Formula; Symmetry; System; Method; Result
Co3 Ta1 Ti2; #74; -; DFT (r2SCAN); "Curie temp. 503 K; molecular-field ordering temperature 614 K; paramagnetic Curie–Weiss temperature 610 K; magnon bandwidth W 417 meV"
Co1 Fe1 Ta4; #97; -; DFT (r2SCAN); "nearest-neighbour Fe–Co distance 2.45 Å; nearest-neighbour Ta–Fe distance 2.62 Å"
Ba1 Ir1 Ni1 Zn1; #160; -; DFT (r2SCAN); electronic DOS at the Fermi energy 0.60 per eV per atom
Np1 O10 Pa4; #166; 237Np Mössbauer effect; DFT (r2SCAN); Np isomer shift relative to NpAl2 25 mm/s
K3 Sb2 Se6 U1; #12; -; r2SCAN+rVV10; energy separation to the next valence band of the same spin 0.06 eV
MnRuRh6; P4/mmm; -; DFT (r2SCAN); "V_zz at the Mn nucleus -0.73 ×10²¹ V/m²; asymmetry parameter of the electric field gradient at Mn 0.54; magnitude of the Mn quadrupole coupling constant 5.86 MHz; position of the highest-frequency peak in the manganese NQR spectrum 1.67 MHz; V_zz at the Ru nucleus 1.19 ×10²¹ V/m²; asymmetry parameter of the electric field gradient at Ru 0.47"
Ag1 Fr1 Mg1 S2; #67; -; r2SCAN+rVV10; "density-of-states mass of conduction electrons 0.77 m_0; N_c at 300 K 1.7e+19 per cm³; spacing of the two lowest CBs 0.32 eV; m_h* 0.79 m_0; valence band DOS mass 2.2 m_0; effective density of states in the valence band at 300 K 8e+19 per cm³"
CoSbS2; R-3m; -; DFT (r2SCAN); "V_zz at the Co nucleus 3.21 ×10²¹ V/m²; asymmetry parameter of the electric field gradient at Co 0.00; magnitude of the Co quadrupole coupling constant 32.6 MHz; position of the highest-frequency peak in the cobalt NQR spectrum 6.99 MHz; V_zz at the Sb nucleus 23.1 ×10²¹ V/m²; asymmetry parameter of the electric field gradient at Sb 0.00"
CsMgH3; R-3m; -; r2SCAN shifted to the HSE06 gap; "RI (long-wavelength limit) 1.81; electronic dielectric constant 3.29; refractive index at 589 nm 1.86; long-wavelength birefringence 0.003; Δn at 589 nm 0.003; Abbe number V_d 24"
C4H4CuN2O4Re; #14; -; r2SCAN+rVV10; formation enthalpy -0.53 eV/atom
Ag2 Pt2 Sr5; #64; -; DFT (r2SCAN); electronic DOS at the Fermi energy 0.46 per eV per atom
Dy1 S2 Tl1; #166; -; r2SCAN+rVV10; "nearest-neighbour Dy–S distance 2.74 Å; nearest-neighbour Tl–S distance 3.21 Å"
LaNpN2Te; Cmcm; -; DFT (r2SCAN); "formation energy relative to the convex hull 0.0 meV/atom; cohesive energy (E_coh) 5.71 eV/atom; mass density 8.28 g cm⁻³; spin-orbit-corrected formation energy per atom -1.701 eV/atom"
Al4 Au3 Ca2 Mg1; #115; -; DFT (r2SCAN); volume 20.5 Å3/atom
C32H26CrN6S8; P-1; -; r2SCAN+rVV10; "average Bader charge of N -1.42 e; average Bader charge of H 0.07 e; average Bader charge of Cr 1.88 e; average Bader charge of C 0.07 e; average Bader charge of S 0.30 e"
C6H5N3O2; #19; -; r2SCAN+rVV10; "formation energy relative to the convex hull 511 meV/atom; cohesive energy (E_coh) 4.83 eV/atom; mass density 1.65 g cm⁻³"
La3 Rh1; #63; -; DFT (r2SCAN); "elastic constant C11 69.2 GPa; elastic constant C12 18.2 GPa; elastic constant C13 23.1 GPa; elastic constant C22 42.9 GPa; elastic constant C23 11.3 GPa; elastic constant C33 45.4 GPa"
Ge1 Nb2 Ni2 Si1; #26; -; DFT (r2SCAN); "CIE L* 77; a* -1; b* value 2; C*_ab 2"
Ca1 La4 Se5; #87; -; r2SCAN+rVV10; "elastic constant C11 153 GPa; elastic constant C12 39.7 GPa; elastic constant C13 18.9 GPa; elastic constant C33 179 GPa; elastic constant C44 20.6 GPa; elastic constant C66 40.2 GPa"
Ga4 Hf1 Rh1; #63; -; DFT (r2SCAN); "ε_2 at 3 eV excluding the intraband (Drude) term 22; ε_2 at 5 eV excluding the intraband (Drude) term 10"
Ca5 O6 Zn1; #12; -; DFT (r2SCAN); "3d-projected electron count per Zn site in the occupied bands 10; occupied Zn 3d band center relative to the valence band maximum -4.46 eV; 2p-projected electron count per O site in the occupied bands 5.4; occupied O 2p band center relative to the valence band maximum -1.10 eV"
I1 S1 Sm1; #166; -; r2SCAN+rVV10; electron band mass 1.50 m_0
Mn3 Pr2 S12 Sb4; #2; -; DFT (r2SCAN); maximum sphere-projected spin moment m_s without 4f moments 4.25 μB
As1 Br5 Cl6; #2; -; r2SCAN+rVV10; occupied Cl 3p band center relative to the valence band maximum -2.11 eV